Simulation summary

formula	space group	case	method	lattice thermal conductivity κ_L of an individual 100 nm crystallite along the a axis [W m-1 K-1]	phonon thermal conductivity in the b direction inside one 100 nm grain [W m-1 K-1]	grain-interior phonon thermal conductivity parallel to c at 100 nm grain size [W m-1 K-1]
orthorhombic Ba2 Ni1 S5 Zr1	Cmc21	calculated at 600 K	r²SCAN+rVV10	1.6	0.49	0.57
triclinic Cr1 F1 O4 S1	P-1	calculated at 600 K	r²SCAN+U	2.5	2.0	2.4